First-principles data

A (010) film of CN (about 11 Å thick, with Ge for the outermost C) was studied in GGA-PBEsol, where its workfunction equals 4.87 eV.
Al incorporated on the Ni sublattice (site 2 of 3) in MnFe5PdNi3 in P4mm, #99 (doped with 6.67% aluminum) was studied in SOGGA, where its near-Fermi-level density of states (DOS, window half-width ≈ 0.4 eV) equals 0.976 states/eV per atom, its spin polarisation in the vicinity of the Fermi level equals -32.13 %, its total spin magnetic moment of the cell equals 93.23 μB and its maximum local spin moment equals 3.011 μB.
A neutral Pt vacancy (4-fold site) in RbPt2Se3 in R-3m (24-atom cell) was studied in r²SCAN, where its average outward relaxation of the first-neighbor shell around the defect equals 0.194 Å and its maximum host-atom displacement equals 0.368 Å.
The (110) surface of Sr4YTe5 in I4/m (14.5 Å film) was studied in PET-OMAD-S (machine-learned potential), where its surface energy equals 0.47 J m-2.
Within HSE12, NiAuIn4(101) in P4/mmm, #123 (7.3 Å thick film) (remark: doubtful: it includes the strain energy of another functional's geometry) is found to have a surface energy of 0.82 J m-2.
Sb incorporated on the Se sublattice (site 5 of 6) in Rb2ZnP2Se6 in P-1, #2 (1 in every 24 substituted) was studied in PBEsol+U, where its total spin magnetic moment of the cell equals 1.002 μB and its maximum local spin moment equals 0.266 μB.
CoGaGe(001) in P4/nmm, #129 (10.9 Å thick film) was studied in DFT-LDA (remark: doubtful), where its spin polarisation in the vicinity of the Fermi level equals 23.00 %.
Within HSE, Co3Al4(0001) in R-3m, #166 (19.2 Å thick film) is found to have a workfunction of 4.42 eV.
Bi4SiGeO10 in Cm, #8 was studied in MACE-MPA-0 (machine-learned potential), where its bulk modulus B_0 equals 59 GPa.
Ti2GaC(11-20) in R-3m, #166 (6.1 Å thick film) was studied in HSE, where its near-Fermi-level density of states (DOS, window half-width ≈ 0.2 eV) equals 0.556 states/eV per atom.
Neutral antisite Ge on the Pd sublattice in CaCoPdGe2 in I-4m2, #119 (calculated in a cell of 25 atoms) was studied in HSE, where its near-Fermi-level density of states (DOS, window half-width ≈ 0.4 eV) equals 0.311 states/eV per atom, its spin polarisation in the vicinity of the Fermi level equals 1.40 %, its total spin magnetic moment of the cell equals 8.769 μB and its maximum local spin moment equals 1.853 μB.
IrSn2(311) in Fm-3m, #225 (7.7 Å thick film) was studied in HSEsol (remark: doubtful: it includes the strain energy of another functional's geometry), where its surface energy equals 1.45 J m-2.